{"formula": "B2Co5P", "sg": "I4/mcm, tetragonal", "xc": "DFT-PBEsol", "mean atomic volume [A^3/atom]": 9}
{"formula": "C2CoLa", "sg": "Amm2, orthorhombic", "xc": "DFT-r2SCAN", "mean atomic volume [A^3/atom]": 14}
{"formula": "AsSSe", "sg": "P21/c, monoclinic", "xc": "r2SCAN+D4", "mean atomic volume [A^3/atom]": 25}
{"formula": "AgCuGdI5", "sg": "C2, monoclinic", "xc": "DFT-r2SCAN", "mean atomic volume [A^3/atom]": 38}